## Hg1 O2 Rb2 (I4/mmm)
r2SCAN shifted to the HSE06 gap results
E_onset (direct absorption, α = 1/μm): 4.15 eV
calculated blueshift of the absorption onset from the bandgap: 0.63 eV
E_onset (direct absorption, α = 10/μm): 4.25 eV
589 nm absorption coefficient due to k-conserving transitions: 0.00 per μm
ideal solar cell efficiency η (thickness L = 0.5 μm, direct absorption): 0.0 %

## BiCu2VO6 (P-1)
r2SCAN shifted to the HSE06 gap results
E_onset (direct absorption, α = 1/μm): 3.50 eV
calculated blueshift of the absorption onset from the bandgap: 0.11 eV
E_onset (direct absorption, α = 10/μm): 3.62 eV
589 nm absorption coefficient due to k-conserving transitions: 0.00 per μm
ideal solar cell efficiency η (thickness L = 0.5 μm, direct absorption): 1.3 %

## C13H20O6S (P-1)
r2SCAN+rVV10 shifted to the HSE06 gap results
E_onset (direct absorption, α = 1/μm): 6.56 eV
calculated blueshift of the absorption onset from the bandgap: 0.03 eV
E_onset (direct absorption, α = 10/μm): 8.00 eV
589 nm absorption coefficient due to k-conserving transitions: 0.00 per μm
ideal solar cell efficiency η (thickness L = 0.5 μm, direct absorption): 0.0 %

## Cd1 Cl6 Cr1 Cs1 (P312)
r2SCAN+U+rVV10 shifted to the HSE06 gap results
E_onset (direct absorption, α = 1/μm): 4.25 eV
calculated blueshift of the absorption onset from the bandgap: 0.05 eV
E_onset (direct absorption, α = 10/μm): 4.84 eV
589 nm absorption coefficient due to k-conserving transitions: 0.00 per μm
ideal solar cell efficiency η (thickness L = 0.5 μm, direct absorption): 0.0 %

## Ca10VO4(PO4)5F2 (Pm)
r2SCAN shifted to the HSE06 gap results
E_onset (direct absorption, α = 1/μm): 5.65 eV
calculated blueshift of the absorption onset from the bandgap: 0.02 eV
E_onset (direct absorption, α = 10/μm): 6.31 eV
589 nm absorption coefficient due to k-conserving transitions: 0.00 per μm
ideal solar cell efficiency η (thickness L = 0.5 μm, direct absorption): 0.0 %

## α-dibismuth trimolybdenum dodecaoxide
r2SCAN shifted to the HSE06 gap results
E_onset (direct absorption, α = 1/μm): 3.71 eV
calculated blueshift of the absorption onset from the bandgap: 0.03 eV
E_onset (direct absorption, α = 10/μm): 4.00 eV
589 nm absorption coefficient due to k-conserving transitions: 0.00 per μm
ideal solar cell efficiency η (thickness L = 0.5 μm, direct absorption): 0.5 %

## thallium uranate (Tl2UO4) (I4/mmm)
r2SCAN shifted to the HSE06 gap + spin-orbit coupling results
E_onset (direct absorption, α = 1/μm): 3.54 eV
calculated blueshift of the absorption onset from the bandgap: 0.88 eV
E_onset (direct absorption, α = 10/μm): 4.23 eV
589 nm absorption coefficient due to k-conserving transitions: 0.00 per μm
ideal solar cell efficiency η (thickness L = 0.5 μm, direct absorption): 1.2 %

## Br6 Fe1 Th1 (C2/c)
r2SCAN+U+rVV10 shifted to the HSE06 gap results
E_onset (direct absorption, α = 1/μm): 4.20 eV
calculated blueshift of the absorption onset from the bandgap: 0.55 eV
E_onset (direct absorption, α = 10/μm): 4.61 eV
589 nm absorption coefficient due to k-conserving transitions: 0.00 per μm
ideal solar cell efficiency η (thickness L = 0.5 μm, direct absorption): 0.1 %

## Ca1 Mn2 O5 S2 Sr3 (I-4m2)
r2SCAN shifted to the HSE06 gap results
E_onset (direct absorption, α = 1/μm): 3.43 eV
calculated blueshift of the absorption onset from the bandgap: 0.56 eV
E_onset (direct absorption, α = 10/μm): 4.62 eV
589 nm absorption coefficient due to k-conserving transitions: 0.00 per μm
ideal solar cell efficiency η (thickness L = 0.5 μm, direct absorption): 1.7 %

## KSF5 (Pnma)
r2SCAN shifted to the HSE06 gap results
E_onset (direct absorption, α = 1/μm): 6.67 eV
calculated blueshift of the absorption onset from the bandgap: 0.08 eV
E_onset (direct absorption, α = 10/μm): 7.10 eV
589 nm absorption coefficient due to k-conserving transitions: 0.00 per μm
ideal solar cell efficiency η (thickness L = 0.5 μm, direct absorption): 0.0 %

## Ba1 Fe1 H8 Mn2 (P-3)
r2SCAN shifted to the HSE06 gap results
E_onset (direct absorption, α = 1/μm): 3.19 eV
calculated blueshift of the absorption onset from the bandgap: 0.26 eV
E_onset (direct absorption, α = 10/μm): 3.46 eV
589 nm absorption coefficient due to k-conserving transitions: 0.00 per μm
ideal solar cell efficiency η (thickness L = 0.5 μm, direct absorption): 2.5 %

## Cl2 O3 Te1 Zn2 (Pccn)
r2SCAN+rVV10 shifted to the HSE06 gap results
E_onset (direct absorption, α = 1/μm): 5.11 eV
calculated blueshift of the absorption onset from the bandgap: 0.06 eV
E_onset (direct absorption, α = 10/μm): 5.32 eV
589 nm absorption coefficient due to k-conserving transitions: 0.00 per μm
ideal solar cell efficiency η (thickness L = 0.5 μm, direct absorption): 0.0 %

## C7H3Br2N (C2/m)
r2SCAN+rVV10 shifted to the HSE06 gap results
E_onset (direct absorption, α = 1/μm): 4.18 eV
calculated blueshift of the absorption onset from the bandgap: 0.05 eV
E_onset (direct absorption, α = 10/μm): 4.26 eV
589 nm absorption coefficient due to k-conserving transitions: 0.00 per μm
ideal solar cell efficiency η (thickness L = 0.5 μm, direct absorption): 0.0 %

## CH6GeI3N3 (P21/c)
r2SCAN+rVV10 shifted to the HSE06 gap results
E_onset (direct absorption, α = 1/μm): 3.53 eV
calculated blueshift of the absorption onset from the bandgap: 0.28 eV
E_onset (direct absorption, α = 10/μm): 3.87 eV
589 nm absorption coefficient due to k-conserving transitions: 0.00 per μm
ideal solar cell efficiency η (thickness L = 0.5 μm, direct absorption): 1.1 %

## Mg1 Rb2 S4 Sn1 (I-4)
r2SCAN+rVV10 shifted to the HSE06 gap results
E_onset (direct absorption, α = 1/μm): 3.65 eV
calculated blueshift of the absorption onset from the bandgap: 0.07 eV
E_onset (direct absorption, α = 10/μm): 4.12 eV
589 nm absorption coefficient due to k-conserving transitions: 0.00 per μm
ideal solar cell efficiency η (thickness L = 0.5 μm, direct absorption): 0.7 %

## Cd1 F8 H2 Pd1 (C2/m)
r2SCAN+rVV10 shifted to the HSE06 gap results
E_onset (direct absorption, α = 1/μm): 4.84 eV
calculated blueshift of the absorption onset from the bandgap: 0.71 eV
E_onset (direct absorption, α = 10/μm): 5.73 eV
589 nm absorption coefficient due to k-conserving transitions: 0.00 per μm
ideal solar cell efficiency η (thickness L = 0.5 μm, direct absorption): 0.0 %